Computed values

| Compound | System | Theory | Remark | Change in adsorbate binding energy from the clean surface (positive = weakened, negative = strengthened) [eV] |
|---|---|---|---|---|
| SiH4 adsorbed on Si-terminated CoSi2(111) with 3.4 EtCp groups per nm² adsorbed beforehand | A = 1.49 nm² | rev-vdW-DF2 | this method missed its lab check on clean surfaces; the layer has a lower arrangement that the search missed; the clean surface's cell may differ in width | -0.04 |
| SiH2I2 adsorbed on Si-terminated tetragonal WSi2(112) precovered with 18.5 W per nm² | 1.24 nm² cell | optB88-vdW//rev-vdW-DF2 | the same calculation in rev-vdW-DF2 missed its lab check on clean surfaces; an adsorbed state may be short-lived; it may split as it lands; the layer is metastable; it binds differently on the clean surface | -1.45 |
| CH2CH2OH adsorbed on Ir(111) precovered with 2.5 Me-amd per nm² | 1.61 nm² cell, Me-amd: N,N'-dimethylacetamidinate | RPBE//rev-vdW-DF2 | the same calculation in rev-vdW-DF2 missed its lab check on clean surfaces; the clean surface's cell may differ in width | 0.84 |
| adsorbed SiH2I2 on Si-terminated Mo3Si(110) carrying 7.4 pre-adsorbed Br per nm² | A = 1.35 nm² | optB88-vdW//rev-vdW-DF2 | the same calculation in rev-vdW-DF2 missed its lab check on clean surfaces; an adsorbed state may be short-lived; it may split as it lands; it binds differently on the clean surface | 1.20 |